First-principles data

r²SCAN run on Be2Mg2Se3Te (space group R3m), -1% uniaxial strain along [1-100] finished: lattice constant c = 40.38 Å, density = 3.883 g/cm³, mean distance to the nearest neighbour = 2.370 Å, shortest distance from Te to its first shell of neighbours = 2.669 Å, longest distance from Te to its first shell of neighbours = 2.743 Å, mean transverse strain = 0.265 %
r²SCAN run on BaPtCd3 (space group I4mm) (remark: doubtful) finished: lattice constant c = 12.58 Å
r²SCAN run on NiAs-type SnCu, (10-10)-plane biaxial strain: -2.4% finished: lattice constant c = 4.893 Å, density = 8.322 g/cm³, mean distance to the nearest neighbour = 2.567 Å, shortest distance from Sn to its first shell of neighbours = 2.687 Å, longest distance from Sn to its first shell of neighbours = 2.691 Å, strain normal to the (10-10) plane = 2.692 % [observed: unstrained SnCu (NiAs type, P63/mmc): a = 4.198, c = 5.096 Å (298 K)]
r²SCAN run on Fr4AgAu3S4 (space group C2/m) (remark: doubtful: two programs disagree under PBEsol) finished: lattice constant c = 8.859 Å
HSE06 run on Cs4TlI4Cl (space group I4), under uniaxial strain of -0.8% in the [100] direction finished: lattice constant c = 7.781 Å, density = 3.917 g/cm³, mean distance to the nearest neighbour = 3.449 Å, shortest distance from Tl to its first shell of neighbours = 3.011 Å, longest distance from Tl to its first shell of neighbours = 3.011 Å, mean transverse strain = 0.196 %
r²SCAN run on Hf3ON (space group R3m) (remark: doubtful: two programs disagree under PBEsol) finished: lattice constant c = 23.26 Å
r²SCAN run on RbK2LaCl6 (space group R3) (remark: doubtful: two programs disagree under PBEsol) finished: lattice constant c = 20.35 Å
r²SCAN run on NbAs (niobium arsenide) (space group I41md), (100)-plane biaxial strain: +1.2% finished: lattice constant c = 11.92 Å, density = 7.818 g/cm³, mean distance to the nearest neighbour = 2.635 Å, shortest distance from As to its first shell of neighbours = 2.632 Å, longest distance from As to its first shell of neighbours = 2.645 Å, strain normal to the (100) plane = -1.094 % [observed: unstrained NbAs (NbAs type, I41md): a = 3.452, c = 11.68 Å; unstrained NbAs (tetragonal, I41md): density = 7.93 g/cm³]
r2SCAN+rVV10 run on tetragonal lead(II) oxide, under uniaxial strain of -0.8% in the [100] direction finished: lattice constant c = 5.011 Å, density = 9.346 g/cm³, mean distance to the nearest neighbour = 2.310 Å, shortest distance from O to its first shell of neighbours = 2.310 Å, longest distance from O to its first shell of neighbours = 2.320 Å, mean transverse strain = 0.394 % [observed: unstrained PbO (litharge (tetragonal), P4/nmm): density = 9.3 g/cm³; unstrained PbO (α, tetragonal, P4/nmm): a = 3.97, c = 5.02 Å]
r2SCAN+D3(BJ) run on Cd2Cl3Br (space group Pmm2) (remark: doubtful) finished: lattice constant c = 7.646 Å